TiVC2 [R-3m], +2.25% shear strain between [1-100] and [0001] by LDA (VWN) => DOS near EF (about ±0.2 eV) 0.422 states/eV per atom, mean Fermi velocity ⟨vF⟩ 4.014 10⁵ m/s